Relaxed structures from a DFT study of interstitial O near the interface of SiO2 on 4H-SiC(1-100)

They can include metastable forms and reference structures, such as a clean host or a free molecule. Learned potentials proposed many of the starting structures, and made any amorphous part.

A periodic cell (C80H4O70Si112, charge +1, net moment 1 μB), relaxed in HSE06:
266
Lattice="12.3112 0 0 0 10.0772 0 -0.1149 0.7693 25.09" pbc="T T T"
Si 4.507 5.258 0.15
C 7.799 7.03 0.122
C 4.588 7.177 0.099
Si 7.612 5.113 0.158
C 1.462 7.175 0.23
H 3.024 10.03 0.178
Si 10.724 5.09 0.349
Si 1.463 5.281 0.314
C 10.714 6.989 0.33
C 6.057 4.553 1.023
Si 6.112 7.77 1.022
Si 6.081 2.667 1.133
Si 3.013 2.776 1.122
C 9.132 4.515 1.133
Si 3.04 7.756 1.123
Si 12.283 2.64 1.177
Si 9.17 2.669 1.243
C 12.285 4.531 1.183
C 3.022 4.672 1.18
Si 9.196 7.777 1.243
Si 12.275 7.772 1.208
C 3.032 9.622 1.198
C 6.16 9.637 1.152
C 9.188 9.642 1.196
C 12.219 9.637 1.209
Si 4.58 0.191 2.028
C 1.519 2.084 2.041
C 4.539 2.089 2.003
Si 1.494 0.192 2.058
Si 7.647 0.17 2.106
Si 10.717 0.186 2.128
C 7.616 2.053 2.064
C 10.732 2.078 2.093
C 6.076 7.093 2.744
Si 6.083 5.193 2.84
Si 3.029 5.245 2.945
Si 9.157 5.193 2.923
C 3.03 7.132 2.902
C 9.171 7.089 2.947
C 12.262 7.102 2.945
Si 12.267 5.202 2.959
Si 7.542 7.71 3.718
Si 1.506 2.708 3.828
Si 4.562 2.699 3.801
Si 7.636 2.671 3.823
C 7.614 4.542 3.761
C 1.5 4.6 3.845
C 4.571 4.593 3.796
C 10.713 4.607 3.831
Si 1.508 7.749 3.83
Si 4.576 7.738 3.769
C 1.495 9.636 3.831
C 4.589 9.626 3.804
Si 10.731 2.711 3.858
Si 10.739 7.735 3.883
C 7.656 9.596 3.86
C 10.732 9.619 3.877
Si 3.047 0.182 4.711
Si 6.115 0.171 4.717
Si 12.285 0.194 4.747
C 3.038 2.078 4.705
C 6.099 2.061 4.693
C 9.188 2.076 4.724
C 12.276 2.092 4.723
Si 9.205 0.17 4.765
C 7.279 6.971 5.394
Si 7.547 5.13 5.544
O 8.6 7.413 5.505
Si 1.508 5.235 5.625
Si 4.563 5.212 5.585
Si 10.746 5.266 5.619
C 1.566 7.126 5.605
C 4.556 7.109 5.558
C 10.943 7.149 5.655
Si -0.019 2.736 6.498
Si 3.044 2.705 6.483
Si 6.105 2.672 6.472
Si 9.205 2.736 6.495
C 6.066 4.536 6.476
C 3.042 4.592 6.5
C 12.273 4.615 6.507
C 9.167 4.654 6.459
Si 3.072 7.745 6.489
Si 0.096 7.772 6.535
Si 6.038 7.754 6.486
C 3.066 9.633 6.487
C 6.151 9.633 6.491
C 0.009 9.663 6.524
C 9.297 9.724 6.57
Si 9.574 7.899 6.667
C 4.58 2.064 7.34
Si 10.814 0.275 7.442
C 1.507 2.096 7.371
C 7.667 2.091 7.355
C 10.768 2.155 7.41
Si 1.54 10.286 7.398
Si 4.601 10.261 7.373
Si 7.7 10.275 7.394
Si 6.125 5.224 8.232
C 6.16 7.121 8.243
Si -0.031 5.247 8.295
Si 3.064 5.231 8.29
Si 9.218 5.258 8.258
C 0.006 7.142 8.314
C 3.084 7.126 8.275
C 9.267 7.154 8.314
Si 1.504 2.715 9.142
Si 4.603 2.713 9.089
Si 7.677 2.726 9.125
C 7.668 4.618 9.09
C 4.616 9.621 9.133
Si 10.77 2.752 9.204
C 1.503 4.604 9.159
C 4.617 4.602 9.17
C 10.737 4.638 9.215
Si 4.641 7.738 9.158
Si 1.55 7.76 9.182
Si 7.695 7.771 9.151
Si 10.788 7.777 9.24
C 1.528 9.647 9.173
C 7.702 9.651 9.155
C 10.793 9.67 9.199
C 3.068 2.058 9.921
C 6.125 2.085 9.958
C 9.212 2.104 10.021
Si 3.084 10.24 10.027
Si 6.147 10.279 10.001
C 0.003 2.122 10.118
Si 0.008 10.296 10.111
Si 9.24 10.298 10.058
Si 7.662 5.252 10.843
Si 1.5 5.251 10.929
C 4.685 7.123 10.935
C 7.702 7.152 10.929
Si 4.662 5.23 10.985
Si 10.732 5.279 11.031
C 1.545 7.142 10.952
C 10.742 7.173 11.023
Si 3.053 2.713 11.618
Si 6.084 2.689 11.713
C 3.051 4.599 11.746
Si 9.225 2.705 11.797
C 6.223 4.562 11.849
C 9.132 4.585 11.785
Si 3.136 7.708 11.791
Si 0.001 7.782 11.836
Si 6.196 7.819 11.828
C 3.098 9.581 11.806
C 6.158 9.693 11.762
C 9.241 9.717 11.841
Si 0.005 2.772 11.936
C -0.03 4.668 11.932
Si 9.192 7.841 11.878
C 0.006 9.646 11.9
C 4.533 2.105 12.591
C 7.62 2.137 12.635
C 1.633 2.068 12.66
C 10.751 2.107 12.717
Si 1.594 10.241 12.703
Si 4.615 10.294 12.658
Si 7.667 10.348 12.674
Si 10.781 10.312 12.8
O 8.702 4.961 13.135
O 3.31 6.93 13.236
O -0.044 7.118 13.331
Si 7.163 4.461 13.516
Si 3.007 5.343 13.454
O 6.402 7.512 13.451
O 8.986 7.581 13.502
Si 0.1 5.521 13.623
H 10.679 2.497 13.741
O 2.14 2.542 13.939
O 7.327 2.851 13.87
Si 3.78 2.788 14.128
H 4.661 9.843 14.062
O 1.581 5.255 14.192
O 1.751 9.737 14.231
O 7.623 9.735 14.184
O 4.017 4.411 14.326
Si 7.669 8.108 14.327
O 10.832 9.845 14.369
O 6.633 5.129 14.849
O 11.4 5.097 14.804
O 4.208 2.086 15.49
O 2.803 7.753 15.743
Si 1.775 9.012 15.671
O 7.663 7.819 15.915
Si 11.195 9.418 15.893
O 0.249 8.54 15.959
O 11.032 3.098 16.441
Si 11.35 4.683 16.365
Si 6.109 5.164 16.374
O 5.077 6.412 16.472
O 9.966 8.672 16.597
O 11.508 0.618 16.811
Si 3.989 7.529 16.837
O 2.296 10.102 16.763
Si 4.212 2.836 16.924
O 5.494 3.79 16.961
O 2.964 3.844 17.111
O 0.463 4.925 17.132
O 10.142 5.445 17.096
O 4.632 9.021 17.11
O 7.436 5.267 17.239
Si 8.516 8.344 17.224
Si 11.697 2.039 17.465
O 0.932 2.422 17.722
Si 3.603 10.15 17.728
Si 1.536 3.92 17.836
O 4.201 1.567 17.935
O 7.779 9.627 17.945
Si 8.804 5.528 17.995
O 3.236 7.111 18.217
O 8.68 7.136 18.328
O 11.021 2.154 18.922
O 8.876 4.363 19.141
O 3.197 9.601 19.201
O 1.797 4.332 19.376
Si 8.004 10.199 19.472
Si 3.326 8.021 19.552
O 9.574 9.792 19.623
O 7.868 1.777 19.751
O 4.804 7.757 20.141
Si 8.537 3.234 20.281
O 11.703 8.174 20.324
Si 11.258 2.173 20.519
O 2.086 7.628 20.488
O 7.006 9.308 20.451
Si 10.679 9.384 20.715
Si 1.185 4.342 20.864
O 11.521 0.654 21.037
O 0.161 3.103 21.017
Si 6.098 8.068 21.04
O 9.872 2.781 21.084
O 0.389 5.751 21.058
Si 0.608 7.355 21.058
O 6.928 6.681 21.241
O 7.743 4.158 21.401
O 2.405 4.13 21.945
O 9.707 8.946 21.934
Si 7.772 5.612 22.125
O 9.227 6.381 22.325
O 5.489 8.36 22.507
O 0.574 7.909 22.574
Si 9.369 7.842 23.004
O 2.907 8.974 23.098
Si 2.713 4.49 23.485
Si 1.383 8.795 23.633
Si 4.449 8.932 23.574
O 4.065 5.397 23.741
O 7.308 5.436 23.684
O 0.748 10.304 23.704
O 4.948 10.489 23.738
O 10.48 0.848 23.912
O 7.639 0.871 23.876
O 1.435 5.412 23.91
O 8.021 8.214 23.906
H 10.669 5.462 24.023
O 10.575 8.11 24.083
Si 6.157 1.106 24.549
Si 11.967 1.038 24.58
Si 9.058 1.194 24.612
O 2.832 3.253 24.571
O 5.949 2.709 24.743
O 12.194 2.651 24.787
O 9.071 2.809 24.829

A periodic cell (C160H8O139Si224), relaxed in HSE06:
531
Lattice="12.3112 10.0772 0 -12.3112 10.0772 0 -0.1149 0.7693 25.09" pbc="T T T"
C 4.574 7.19 0.105
Si -4.69 5.158 0.196
Si 4.511 5.273 0.153
C -4.549 7.063 0.204
C 7.751 7.068 0.181
C -7.707 7.182 0.163
C 1.476 7.181 0.231
H -9.281 10.021 0.187
H 3.03 10.033 0.181
Si -4.695 15.236 0.18
Si 4.524 15.348 0.187
Si 1.467 5.289 0.315
Si 1.475 15.365 0.331
C 1.485 17.254 0.254
Si -1.571 5.136 0.367
C -1.575 7.028 0.374
Si -1.569 15.215 0.368
C -1.576 17.107 0.38
Si 6.129 7.764 0.992
C -6.253 14.637 1.025
Si 3.018 2.779 1.125
C -3.165 4.532 1.144
Si -9.256 7.754 1.139
Si -6.148 7.759 1.06
Si 3.043 7.758 1.115
Si -6.225 12.754 1.13
Si 3.023 12.858 1.134
C -3.17 14.609 1.133
C 6.073 14.647 1.063
Si -0.023 2.641 1.175
Si -3.13 2.686 1.247
C -0.018 4.529 1.185
C 3.025 4.674 1.179
Si -3.1 7.748 1.206
Si 9.2 7.742 1.206
Si -0.039 7.756 1.186
C -9.272 9.622 1.21
C -6.149 9.641 1.169
C -3.12 9.643 1.192
C -0.083 9.636 1.206
C 3.036 9.627 1.201
C 6.159 9.649 1.16
C 9.186 9.641 1.202
Si -0.022 12.725 1.174
Si -3.134 12.766 1.232
Si 6.094 12.761 1.152
C -0.016 14.61 1.192
C 3.032 14.75 1.198
Si -0.037 17.83 1.201
C -0.081 19.708 1.216
C 1.525 2.082 2.042
Si -7.722 10.271 2.029
Si 1.495 10.269 2.049
Si 4.588 10.273 2.026
C -7.768 12.171 2.004
C 1.525 12.162 2.041
C 4.547 12.173 2.013
C -1.572 2.071 2.09
Si -10.815 10.265 2.057
Si -4.651 10.252 2.092
Si -1.593 10.263 2.107
Si 7.656 10.254 2.104
Si 10.717 10.252 2.118
C -4.688 12.14 2.056
C -1.575 12.159 2.084
C 7.628 12.152 2.083
C 6.068 7.099 2.739
Si 6.081 5.201 2.834
Si -6.2 5.211 2.883
Si -3.134 5.205 2.926
Si 3.03 5.248 2.941
C -6.159 7.11 2.859
C -0.037 7.098 2.945
C 3.026 7.135 2.904
Si -3.149 15.28 2.92
C 3.058 17.211 2.925
Si -0.036 5.197 2.954
C -3.106 7.102 2.955
Si -0.032 15.282 2.961
Si 3.045 15.325 2.959
C -3.137 17.17 2.958
C -0.029 17.178 2.959
Si 7.543 7.706 3.7
Si -1.574 2.696 3.848
Si 1.51 2.704 3.823
C -4.668 4.587 3.811
C -1.588 4.586 3.825
C 1.504 4.595 3.844
C 4.569 4.595 3.796
Si -7.702 7.746 3.787
Si -4.646 7.731 3.816
Si -1.569 7.731 3.84
Si 1.498 7.747 3.821
Si 4.574 7.741 3.757
C -10.808 9.632 3.836
C -7.716 9.633 3.81
C 1.494 9.635 3.826
C 4.588 9.631 3.806
Si -7.748 12.779 3.795
Si -4.674 12.755 3.808
Si -1.576 12.792 3.843
Si 1.511 12.785 3.822
Si 4.57 12.782 3.804
Si 7.65 12.775 3.841
C -4.697 14.623 3.757
C -1.592 14.685 3.83
C 4.587 14.673 3.813
Si 1.522 17.821 3.833
C -4.643 9.619 3.851
C -1.578 9.621 3.861
C 7.655 9.596 3.862
C 10.736 9.614 3.877
C 1.511 14.675 3.852
Si -1.571 17.804 3.87
Si -0.024 0.184 4.74
C -0.03 2.082 4.723
Si -9.259 10.258 4.707
Si -6.189 10.255 4.709
Si -3.11 10.262 4.737
Si -0.035 10.267 4.725
Si 3.044 10.259 4.7
Si 6.119 10.253 4.711
C -6.209 12.143 4.687
C 6.109 12.149 4.698
C 9.197 12.144 4.729
C -9.271 12.154 4.704
C -3.121 12.161 4.714
C -0.034 12.165 4.714
C 3.042 12.156 4.704
Si 9.207 10.237 4.756
C 7.265 6.972 5.386
O 8.584 7.409 5.522
Si -4.771 15.21 5.531
Si -4.648 5.224 5.591
Si -1.577 5.228 5.6
Si 1.494 5.232 5.615
Si 4.552 5.213 5.576
C -7.681 7.121 5.576
C -4.633 7.116 5.593
C -1.57 7.118 5.612
C 1.485 7.125 5.605
C 4.52 7.111 5.555
Si -1.564 15.339 5.61
Si 1.519 15.305 5.625
Si 4.598 15.302 5.589
C 1.593 17.197 5.615
C -1.364 17.221 5.655
Si -0.021 2.725 6.49
C -3.105 4.595 6.487
C -0.044 4.608 6.5
C 3.032 4.592 6.495
Si -9.202 7.742 6.49
Si -6.159 7.745 6.477
Si -3.101 7.748 6.491
Si -0.044 7.75 6.503
Si 3.021 7.743 6.476
Si 6.016 7.751 6.472
C -9.246 9.629 6.487
C -6.172 9.633 6.485
C -3.096 9.637 6.504
C -0.034 9.64 6.499
C 3.046 9.633 6.48
C 6.141 9.631 6.487
Si -9.271 12.781 6.475
Si -6.212 12.75 6.461
Si -3.115 12.811 6.479
Si -0.035 12.793 6.485
Si 3.045 12.782 6.474
Si 6.128 12.779 6.462
Si 9.216 12.783 6.499
C -6.253 14.614 6.47
C -3.149 14.73 6.452
C -0.039 14.678 6.505
C 3.062 14.671 6.502
C 6.126 14.666 6.47
Si 0.106 17.838 6.529
C 0.011 19.729 6.523
C 9.296 9.718 6.571
Si -2.736 17.968 6.663
C -7.734 12.139 7.334
C -4.651 12.166 7.346
C 4.591 12.156 7.329
C -1.535 2.133 7.416
C 1.505 2.09 7.368
Si -10.773 10.277 7.391
Si -7.714 10.254 7.362
Si -4.633 10.27 7.37
Si -1.563 10.281 7.392
Si 1.506 10.269 7.374
Si 4.592 10.265 7.356
Si 7.693 10.265 7.385
Si 10.817 10.336 7.438
C -1.571 12.187 7.387
C 1.496 12.161 7.358
C 7.668 12.158 7.357
C -6.154 7.119 8.247
C 6.147 7.118 8.235
Si -6.196 15.298 8.22
Si -3.1 15.328 8.247
Si 6.131 15.304 8.235
Si -3.097 5.235 8.265
Si -0.048 5.237 8.284
Si 3.05 5.227 8.279
C -3.094 7.128 8.268
C -0.036 7.128 8.288
C 3.06 7.122 8.266
Si -0.036 15.312 8.286
Si 3.065 15.303 8.286
C -3.049 17.224 8.315
C 0.003 17.208 8.314
C 3.085 17.198 8.279
Si 1.496 2.708 9.133
C -4.647 4.6 9.098
Si 4.623 7.734 9.141
Si 7.685 7.763 9.142
C -7.702 9.618 9.129
C -4.622 9.642 9.142
C 4.602 9.618 9.12
Si -7.716 12.785 9.078
Si -4.643 12.798 9.111
Si 1.492 12.781 9.124
Si 4.599 12.786 9.079
Si 7.671 12.79 9.122
C -4.652 14.691 9.082
Si -1.545 2.737 9.2
C -1.579 4.622 9.22
C 1.49 4.597 9.151
C 4.606 4.598 9.162
Si -7.671 7.735 9.15
Si 1.515 7.75 9.152
Si -4.627 7.755 9.151
Si -1.577 7.759 9.183
C -10.788 9.639 9.17
C 1.505 9.636 9.153
C 7.693 9.642 9.151
C -1.55 9.65 9.171
C 10.789 9.657 9.2
Si -1.557 12.805 9.178
C -1.581 14.698 9.202
C 1.5 14.671 9.153
C 4.618 14.674 9.169
Si -1.527 17.843 9.236
Si 1.546 17.829 9.175
C -9.251 12.13 9.916
C 3.058 12.128 9.907
C -6.195 12.157 9.95
Si -9.233 10.234 10.019
Si 3.065 10.232 10.004
Si -6.171 10.273 9.99
Si -3.088 10.286 10.04
Si 6.135 10.27 9.99
C -3.112 12.17 10.011
C 6.116 12.151 9.954
C 9.206 12.167 10.02
C -0.001 2.111 10.118
Si -0.019 10.28 10.08
Si 9.233 10.286 10.052
C -0.012 12.185 10.1
Si 0.004 20.362 10.107
Si -4.655 5.241 10.842
Si -4.658 15.322 10.831
Si 1.485 5.244 10.916
C -7.631 7.118 10.934
C -4.621 7.142 10.933
C 1.522 7.134 10.929
C 4.671 7.119 10.924
C 7.69 7.144 10.925
Si 1.493 15.318 10.919
C 1.539 17.21 10.949
Si 4.651 5.226 10.972
Si -1.59 5.271 11.022
C -1.595 7.163 10.991
Si -1.586 15.342 11.016
Si 4.658 15.301 10.979
C -1.577 17.237 11.021
Si -9.268 12.786 11.609
Si 3.043 12.781 11.602
C 3.038 4.596 11.737
Si -6.236 12.763 11.7
Si 6.075 12.758 11.705
C 3.044 14.668 11.738
C -3.185 4.574 11.784
Si 3.115 7.702 11.767
Si -6.123 7.814 11.828
Si -0.025 7.772 11.806
Si 6.183 7.812 11.821
C -9.221 9.575 11.802
C 3.081 9.574 11.785
C -6.161 9.689 11.756
C -3.082 9.709 11.83
C 6.146 9.684 11.754
C 9.232 9.705 11.838
Si -3.096 12.774 11.781
Si 9.217 12.772 11.792
C -6.098 14.635 11.84
C 6.216 14.63 11.849
C -3.187 14.653 11.772
Si -0.007 17.847 11.831
Si 3.13 17.778 11.784
Si -0.003 2.764 11.93
C -0.041 4.66 11.928
Si -3.13 7.832 11.868
C -0.013 9.636 11.877
Si -0.007 12.836 11.916
C -0.038 14.733 11.924
Si -3.13 17.907 11.873
C 0 19.712 11.899
Si -7.703 10.292 12.649
Si 4.598 10.284 12.64
C 1.621 12.134 12.643
C -7.786 12.181 12.583
C -4.7 12.21 12.624
C 4.522 12.173 12.581
C 7.611 12.206 12.629
C -1.568 2.096 12.714
C 1.625 2.062 12.656
Si -10.724 10.234 12.698
Si 1.576 10.23 12.68
Si -4.652 10.344 12.662
Si 7.655 10.34 12.663
C -1.571 12.175 12.703
Si -1.543 10.303 12.785
Si 10.773 10.302 12.795
O -3.613 4.95 13.136
O -3.614 15.031 13.123
O 3.287 6.931 13.218
O 3.302 16.999 13.232
O -0.071 7.112 13.305
O -0.051 17.183 13.327
Si 2.991 5.343 13.44
O 6.391 7.51 13.448
Si 2.999 15.411 13.443
O -5.915 7.516 13.455
O -3.332 7.58 13.498
Si -5.154 14.533 13.502
Si 7.158 14.528 13.511
O -3.338 17.652 13.5
Si 0.085 5.519 13.613
Si 0.092 15.584 13.616
H -1.639 2.486 13.738
H -1.64 12.566 13.727
O 2.134 2.539 13.934
O 2.128 12.607 13.925
O -4.989 12.923 13.86
O 7.32 12.917 13.867
H 4.637 9.832 14.045
H -7.656 9.845 14.056
Si -8.537 12.868 14.117
Si 3.767 12.856 14.114
O 1.567 5.259 14.184
O -10.564 9.732 14.229
O -4.691 9.739 14.177
O 1.736 9.726 14.211
O 7.611 9.734 14.177
O 1.574 15.321 14.184
O 4.005 4.415 14.314
Si -4.645 8.113 14.326
Si 7.658 8.108 14.324
O 4.008 14.478 14.316
O -1.484 9.843 14.358
O 10.826 9.838 14.366
O -5.678 5.123 14.846
O -0.917 5.102 14.807
O -5.68 15.202 14.838
O -0.91 15.166 14.808
O -8.103 12.172 15.48
O 4.196 12.163 15.481
O 2.799 7.752 15.732
Si 1.769 9.011 15.655
O 2.799 17.828 15.746
Si 1.772 19.089 15.671
O -4.649 7.836 15.918
O 7.658 7.833 15.916
O 0.243 8.539 15.95
Si -1.119 9.424 15.885
Si -1.12 19.498 15.892
O 0.246 18.619 15.961
O -1.282 3.102 16.445
Si -0.966 4.687 16.368
Si -0.961 14.763 16.374
Si -6.199 15.246 16.364
Si 6.111 15.242 16.37
O -7.232 6.414 16.458
O 5.082 6.418 16.451
O -1.282 13.18 16.458
O -2.349 8.689 16.6
O -2.348 18.754 16.6
O 2.295 10.103 16.742
Si -8.318 7.533 16.832
Si 3.991 7.533 16.822
O -10.014 10.104 16.758
O -0.791 10.704 16.792
O 11.509 10.703 16.799
Si -8.102 12.92 16.915
Si 4.207 12.917 16.913
O 5.493 13.866 16.949
O -6.821 13.876 16.954
O 2.959 3.848 17.101
O 0.459 4.928 17.135
O -2.174 5.448 17.101
O -7.675 9.027 17.091
O 4.632 9.028 17.084
O 2.964 13.93 17.108
O 0.464 15.006 17.142
O -2.168 15.532 17.099
O -4.878 5.273 17.238
Si -3.798 8.36 17.233
Si 8.511 8.356 17.23
O -4.87 15.347 17.224
Si -0.616 2.042 17.468
Si -0.607 12.116 17.472
O 0.932 2.426 17.717
Si -8.703 10.153 17.72
Si 3.601 10.152 17.711
O 0.941 12.503 17.716
Si 1.536 3.924 17.838
Si 1.541 14.002 17.845
O -8.11 11.649 17.923
O 4.195 11.646 17.922
Si -3.513 5.535 18.005
O -4.531 9.639 17.964
O 7.786 9.642 17.955
Si -3.51 15.611 17.999
O 3.251 7.113 18.204
O 3.258 17.193 18.218
O -3.634 7.144 18.326
O -3.64 17.218 18.325
O -1.286 2.152 18.924
O -1.272 12.219 18.931
O -3.445 4.372 19.149
O -3.441 14.442 19.137
O -9.1 9.605 19.193
O 3.199 9.6 19.18
O 1.809 4.332 19.373
O 1.811 14.405 19.383
Si 3.335 8.021 19.544
Si -4.305 10.206 19.501
Si 8.012 10.209 19.493
Si -8.972 8.026 19.558
O -2.735 9.797 19.639
O 9.58 9.794 19.636
O -4.436 11.867 19.778
O 7.877 11.868 19.774
O 4.814 7.767 20.129
O -7.497 7.768 20.151
O -0.617 8.18 20.343
Si -3.768 13.332 20.305
Si 8.541 13.332 20.311
O -0.61 18.256 20.353
Si -1.046 2.174 20.525
O 2.081 7.626 20.455
O -5.312 9.318 20.469
O 7 9.321 20.453
Si -1.04 12.249 20.532
O 2.084 17.711 20.466
Si -1.646 9.383 20.753
Si -1.641 19.462 20.75
Si 1.195 4.348 20.866
Si 1.202 14.423 20.878
O 0.177 3.103 21.005
O 0.394 5.753 21.043
O 11.523 10.737 21.044
O 0.183 13.177 21.018
O -2.423 2.8 21.088
Si 0.611 7.36 21.058
Si -6.21 8.07 21.072
Si 6.099 8.076 21.053
O -0.793 10.734 21.054
O -2.42 12.88 21.084
O 0.402 15.83 21.053
Si 0.616 17.437 21.071
O 6.926 6.691 21.247
O -5.383 6.682 21.253
O -4.541 14.269 21.419
O 7.767 14.261 21.432
O 2.413 4.139 21.946
O -2.63 8.963 21.955
O 9.69 8.971 21.956
O 2.423 14.224 21.958
Si -4.522 5.645 22.169
Si -4.518 15.729 22.155
O -3.075 16.501 22.345
O -3.082 6.419 22.359
O -6.836 8.344 22.53
O 5.463 8.373 22.501
O 0.615 7.904 22.566
O 0.624 17.977 22.581
Si -2.941 7.881 23.078
O -9.385 8.969 23.14
O 2.908 9.006 23.099
Si -2.932 17.959 23.072
Si 2.718 4.498 23.493
Si 2.732 14.583 23.506
Si 1.388 8.801 23.642
Si -7.845 8.922 23.625
Si 4.445 8.947 23.588
O 4.069 5.405 23.742
O -5.003 5.463 23.721
O -11.557 10.296 23.709
O 0.746 10.308 23.696
O 4.958 10.502 23.743
O -4.999 15.54 23.704
Si 1.398 18.866 23.663
O -7.35 10.483 23.751
O 4.083 15.49 23.769
O 1.437 5.412 23.91
O -4.312 8.228 23.921
O 8.003 8.227 23.903
O -1.828 10.941 23.909
O 10.484 10.937 23.92
O -4.67 10.965 23.878
O 7.641 10.973 23.882
O 1.45 15.495 23.924
H -1.636 5.489 24.047
H -1.625 15.571 24.047
O -1.669 8.104 24.061
O -1.667 18.181 24.065
Si -0.34 1.029 24.59
O 2.838 3.257 24.571
Si -0.342 11.115 24.582
Si -6.146 11.18 24.566
Si 6.163 11.197 24.565
Si -3.249 11.276 24.618
Si 9.061 11.275 24.628
O 2.849 13.338 24.579
O -6.367 12.786 24.746
O -0.104 2.645 24.789
O -0.105 12.731 24.786
O 5.956 12.804 24.76
O -3.234 12.895 24.824
O 9.076 12.895 24.838
